Calculated properties

r2SCAN+rVV10 run on polar o-ZrO2 co-doped with cation-site Ta (12.5%) and anion-site N (6.25%), stress-free, one quasi-random Zr28Ta4O60N4 cell, uniform polarization reversal with oxygen crossing the cation planes, through Pbcm finished: mean travel of the anions relative to the cations = 0.685 Å, effective charge of an anion over its travel = -2.01 e
ωB97M-V//ωB97X-D3(BJ) run on HfCl⁻ formation by electron attachment to gas-phase HfClBr with loss of a neutral bromine atom (remark: not checked against measurements; spin-contaminated) finished: thermochemical threshold energy at 0 K = 4.16 eV
LAK ΔSCF on r2SCAN geometries run on amorphous phase of InGaZnO4 (270 K/ps quench), In atom (with a share of the trapped electrons; neighbours O at 2.10, 2.11, 2.17 and 2.18 Å; nearest metal In at 2.86 Å; 2.38 Å from the defect) at an O vacancy holding one H (charge -1; as H on metal; the missing O was bonded to 2 In and 1 Ga; nearest metals In at 1.8 Å, Ga at 2.1 Å, In at 2.4 Å, In at 3.5 Å and Ga at 3.5 Å) (remark: not checked against measurements; a learned potential made the glass; it may ionize in a larger cell; metals trap two of the electrons, and in HSE06 such forms are almost never as stable as charge +1; without the cell's charged background, about 0.2 eV higher per unit of positive charge) finished: core-level In 3d binding-energy shift (relative to its element's mean in the defect-free film) = -0.68 eV
DFT (r2SCAN) run on amorphous In-Ga-Zn oxide (In:Ga:Zn = 4:2:3), O atom (bonded to 1 In, 1 Ga and 1 Zn; to 2 In, 1 Ga and 1 Zn without the defect; 3.30 Å from the defect) at interstitial H (charge -1; as a hydroxyl; nearest metals In at 2.6 Å, In at 2.7 Å, In at 2.8 Å, In at 2.8 Å and Zn at 3.1 Å) (remark: not checked against measurements; a learned potential made the glass; it may ionize in a larger cell; metals trap two of the electrons, and in HSE06 such forms are almost never as stable as charge +1; includes a lasting rearrangement of the glass; without the cell's charged background, about 0.2 eV higher per unit of positive charge; with the core hole its sign may differ) finished: initial-state O 1s binding-energy shift (relative to its element's mean in the defect-free film) = -0.27 eV, initial-state O 1s binding-energy shift (relative to the same atom without the defect) = -0.72 eV
harmonic transition-state theory on rev-vdW-DF2 run on reaction Al(CH3CH(CH2)CH3)Cl* → Al(CH3CH(CH2)CH3)* + Cl* on Al-terminated θ-CuAl2(001) (remark: this method missed its lab check on barriers) finished: log10 of the forward rate constant in s⁻¹ (200 °C) = 8.5, log10 of the forward rate constant in s⁻¹ (300 °C) = 9.3, log10 of the forward rate constant in s⁻¹ (400 °C) = 9.8, log10 of the backward rate constant in s⁻¹ (300 °C, per site at unit coverages) = 10.9
RPBE//rev-vdW-DF2 run on reaction CpH* → (Cp)* + H* on Si-terminated MnP-type RhSi(011) (axes b < a < c) (remark: not checked against measurements) finished: reaction energy (each species adsorbed separately) = 0.36 eV
optB88-vdW//rev-vdW-DF2 run on conversion of Ta(NH3)F* to Ta(NH2)(HF)* on N-terminated ε-TaN(10-11) (remark: this method puts whole depositions too far uphill) finished: reaction energy (each species adsorbed separately) = 1.57 eV
HSE06 ΔSCF on r2SCAN geometries run on a-In–Ga–Zn–O with cation ratio In:Ga:Zn = 2:1:1, Zn atom (neighbours O at 1.98, 2.00 and 2.01 Å; H at 1.64 Å; nearest metal Zn at 2.96 Å; 1.64 Å from the defect) at interstitial H (charge -1; as H on metal; nearest metals Zn at 1.6 Å, In at 2.0 Å, In at 2.4 Å, Zn at 2.8 Å and Ga at 3.7 Å) (remark: not checked against measurements; a learned potential made the glass; usually not the lowest form at this charge; includes a lasting rearrangement of the glass; without the cell's charged background, about 0.2 eV higher per unit of positive charge) finished: core-level Zn 2p binding-energy shift (relative to its element's mean in the defect-free film) = 0.04 eV
r2SCAN+rVV10 with HSE06 band edges run on ordered InAs0.25P0.75 (space group No. 215), Ru interstitial, an ordered alloy (remark: a lower state may be missing) finished: zero phonon line (hole capture at charge 0) = 0.68 eV, relaxation energy (hole capture at charge 0) = 0.25 eV, mean phonon energy (hole capture at charge 0) = 16 meV, lower bound on the Huang Rhys factor (hole capture at charge 0) = 15.7, classical barrier to nonradiative capture (hole capture at charge 0) = 0.19 eV, emission width at 300 K (hole capture at charge 0) = 0.27 eV
r2SCAN+rVV10 run on unsupported (001) nanosheet of 6 cation layers taken from the Pbcn polymorph of GeO2 (isostructural with α-PbO2), indexed on a 4.3 × 5.3 × 4.8 Å cell, bare (remark: not checked against measurements) finished: mean bond length in cation layer 1 (counted from the surface, mean of both faces) = 1.780 Å, mean bond length in cation layer 2 (counted from the surface, mean of both faces) = 1.883 Å, mean bond length in cation layer 3 (counted from the surface, mean of both faces) = 1.890 Å
scalar-relativistic r2SCAN run on C + Ba system (two neutral atoms in free space), lowest electronic state found finished: highest occupied orbital energy (1.6 Å apart) = -3.81 eV, highest occupied orbital energy (1.8 Å apart) = -3.34 eV, highest occupied orbital energy (2 Å apart) = -2.76 eV
transition-state theory on r2SCAN+rVV10 run on a-Si3N4 with 4.3 NH2/nm² and 4.3 NH/nm², reaction RuO4 → RuO4* (in which the surface's Si-N bond parts) at a full inhibitor layer of benzenethiol (bound by PhSH + NH2* → C6H5S* + NH3; 3.4 per nm²), 1.16 nm² cell, gas at 10 Pa (remark: not checked against measurements; from a constrained structure, not a true saddle; its edge-sharing tetrahedra may be unusually reactive; one patch of a glass that a learned potential made; the slab has a lower form; with estimated vibrations) finished: log10 of the prefactor of the reaction from the adsorbed state in s⁻¹ (250 °C) = 12.3, log10 of the rate constant of the reaction from the adsorbed state in s⁻¹ (250 °C) = -15.7
r2SCAN-D4//ωB97X-D3(BJ) run on gas-phase silylation RuCp2 + SiH4 → Ru(SiH3)Cp + CpH (remark: not checked against measurements) finished: reaction enthalpy at 298 K = 324.2 kJ/mol
r2SCAN+rVV10 run on polar o-phase of HfO2 (Pca2₁), (001) film at -2% biaxial strain finished: volume per cation site = 32.21 Å³, mean polar displacement of the anions from their fluorite sites = 0.301 Å, mean in-plane stress (positive if tensile) = -10.7 GPa
DD-RSH-CAM run on zinc-blende GeSi (space group F-43m), Ir on Ge's site (remark: not converged with the cell's size) finished: zero phonon line (hole capture at charge -1) = 0.69 eV
RPBE at r2SCAN's lattice run on α-quartz SiO2 (space group P3221), C on Si's site next to Sn on Si's site, charge 0, C1 symmetry (remark: the structure may be metastable in r2SCAN) finished: mean distance from C to 4 O neighbours (for the defect's C) = 1.407 Å